Simulation summary

compound & symmetry & system & functional & remark & result \\
\hline
HgPbMg2Se4 & P3m1, trigonal & SL with (m, n) = (1, 1) & HSE06@PBE & - & calculated E_gap 1.6 eV \\
ZrIr2 & Fd-3m & - & GGA-PBE & doubtful: it includes the strain energy of another functional's geometry & E_f -0.7 eV/atom \\